Calculated properties

GGA-PBEsol predicts that Ta2VRu3Si3 in Amm2 has a total magnetic moment per atom of 0.0 μB/atom.
r²SCAN gives FeNbS2Se2 in P-6m2 a total magnetic moment per atom of 0.3 μB/atom.
WC gives Mn3Cu3HgAl5 in P4mm a total magnetic moment per atom of 0.5 μB/atom.
PBE+U predicts that BaCa2Fe6O12 in P-6 has a total magnetic moment per atom of 0.0 μB/atom.
r²SCAN predicts that Cs3Mn2VO8 in P-3m1 has a total magnetic moment per atom of 0.4 μB/atom.
LDA predicts that Fe2CoNi in Amm2 has a total magnetic moment per atom of 1.8 μB/atom.
TASK predicts that NaMnAs in P4/nmm (+1.2% biaxial strain in the (110) plane) has a total magnetic moment per atom of 0.0 μB/atom.
rVV10 predicts that AuCu2Co in F-43m has a total magnetic moment per atom of 0.4 μB/atom.
GGA-PBE predicts that VFeO3 in R3 (on the lattice of CrFeO3) has a total magnetic moment per atom of 0.0 μB/atom. When unstrained VFeO3 (phase not stated) is measured, the saturation moment per atom is 0.03 μB (4.2 K, at 11 kG, weak net moment, vibrating coil magnetometer).
GGA-PBEsol gives Sr2ZrRuO6 in C2/m (+1.5% uniaxial strain along [100], other dimensions held) a total magnetic moment per atom of 0.2 μB/atom.
PBEsol+U gives RbNiI3 in P63/mmc a total magnetic moment per atom of 0.4 μB/atom.
GGA-PBE gives MnFeTi4O8 in F-43m (+2% biaxial strain in the (001) plane) a total magnetic moment per atom of 0.4 μB/atom.
GGA-PBEsol gives FePb2TaO6 in Fm-3m (on the lattice of ScPb2TaO6) a total magnetic moment per atom of 0.5 μB/atom.
GGA-PBEsol gives Ir2Co3Ni in C2/m (+2.4% uniaxial strain along [001], other dimensions held) a total magnetic moment per atom of 1.0 μB/atom.
HSE06 predicts that Na2NiAlF7 in Imma (+3.6% shear strain between [100] and [001]) has a total magnetic moment per atom of 0.2 μB/atom. In the lab, unstrained Na2NiAlF7 (Imma) shows a saturation moment per atom of 0.00755 μB (spontaneous moment, extrapolated to 0 K, magnetisation).
PBE+U predicts that Co2TcO4 in Imma has a total magnetic moment per atom of 0.4 μB/atom.
GGA-PBE predicts that MgNiO2 in C2/m (+1.5% biaxial strain in the (001) plane) (remark: doubtful) has a total magnetic moment per atom of 0.2 μB/atom.
SCAN gives γ′-Fe4C (spins ferromagnetic) a total magnetic moment per atom of 2.1 μB/atom.
WC gives MnFeAlAs in P21 a total magnetic moment per atom of 0.8 μB/atom.
PBE+U gives Ba4Co2O7 in Cmce a total magnetic moment per atom of 0.0 μB/atom.
r²SCAN gives iron antimonate (FeSbO4) in F222 a total magnetic moment per atom of 0.0 μB/atom.
r²SCAN predicts that MnBi2F12 in I-42d has a total magnetic moment per atom of 0.3 μB/atom.
PBE+U predicts that ZnMnTe2 in Cm (on the lattice of CdMnTe2) has a total magnetic moment per atom of 0.0 μB/atom.
PBEsol+U gives HoFe2Sn2 in I4/mmm a total magnetic moment per atom of 1.8 μB/atom.